First-principles data

formula & symmetry & case & measured & theory & remark & result \\
\hline
As$_{2}$Mg$_{2}$Sr & P-3m1 & - & - & HSE06, on the structure from r²SCAN+rVV10 & - & high-frequency dielectric constant (HSE06) 7.49 \\
Li2HgSBr2 & Cmc21 & - & - & r²SCAN+rVV10 & - & hydrostatic piezoelectric coefficient d$_{h}$ 7.1 pC/N; minimum principal piezoelectric strain coefficient for a field along the polar axis -1.6 pC/N; largest shear component of the piezoelectric tensor d$_{ij}$ 12.5 pC/N; max. thickness-shear k² 1.9 % \\
CdInLiMg & I4/mmm & - & - & r²SCAN & - & volumetric mass density 5.21 g/cm^3; crystal binding energy relative to isolated atoms 1.89 eV per atom; density of states at the Fermi level 0.31 per eV per atom \\
AgCa & Cmcm & - & - & phonons alone in r²SCAN, at 300 K & - & electronic mean free path ℓ at T = 300 K calculated with r²SCAN 14.0 nm \\
S$_{4}$Sn$_{3}$Sr & R3m & - & - & r²SCAN+rVV10 & - & average electron effective mass 0.65 m₀ \\
B32 LiZn & - & - & - & r²SCAN & - & 300 K resistivity of 8-nm-wide square nanowires calculated with the r²SCAN functional 17.5 μΩ-cm \\
CaGeHRh & P4/nmm & pair: Ge Rh & - & a learned potential & - & lowest antisite-pair formation energy from a machine-learning interatomic potential 3.20 eV; ΔE of the lowest-energy competing ordering in a small cell (machine-learning potential) 275 meV per atom \\
rock-salt PbTe & Fm-3m & - & electronic permittivity 33 (approximate value) & r²SCAN & - & electronic part of the relative permittivity at the r²SCAN level 23.45 \\
ScSrTl$_{2}$ & Fm-3m & - & - & r²SCAN & - & volumetric mass density 8.05 g/cm^3; crystal binding energy relative to isolated atoms 2.82 eV per atom; density of states at the Fermi level 0.617 per eV per atom \\
AuMgScZn & F-43m & - & - & r²SCAN & - & formation energy -0.57 eV per atom \\
NaRhSSe & P3m1 & - & - & r²SCAN & - & mean atomic volume 19.1 Å³ per atom \\
Tl2MgO2 & R-3m & - & - & rev-vdW-DF2 & - & formation energy -1.44 eV per atom \\
BaO$_{6}$Sb$_{2}$ & P-31m & - & - & a calculation of effective masses (r²SCAN on HSE06's structure, without spin-orbit coupling) & - & abs(E$_{v}$↑ − E$_{v}$↓) 0.00 eV \\
CdLi$_{2}$SiTe$_{4}$ & I-42m & - & - & the Wannier-Mott model (on r²SCAN's masses and permittivity) & - & exciton Bohr radius (Wannier-Mott model) 16.4 Å; exciton binding energy E$_{b}$ (Wannier–Mott model) 0.069 eV \\
BaSn4O2(BO3)2 & C2/c & - & - & r²SCAN with independent particles and HSE06's gap, where absorption reaches 1 per μm & 1.08 eV above the gap & photon energy at which the absorption coefficient reaches 1 μm⁻¹ 2.93 eV \\
I$_{5}$La$_{3}$Li$_{2}$ & P-3m1 & - & - & r²SCAN+rVV10 & - & formation energy -1.29 eV per atom \\